Calculated properties

compound	system	method	B 2p AO contribution to the excess-electron MO (optimized anion) [%]	B 2s AO contribution to the excess-electron MO (optimized anion) [%]	Cl 3p AO contribution to the excess-electron MO (optimized anion) [%]	H 1s AO contribution to the excess-electron MO (optimized anion) [%]	share of the attached electron's orbital in the relaxed anion not accounted for by the isolated atoms' occupied shells [%]	root-mean-square radius of the excess electron's orbital at the optimized anion geometry [Å]
gaseous BMeCl	name: chloro(methyl)boron	ωB97M-V//ωB97X-D3(BJ)	40	31	8	5	11	1.9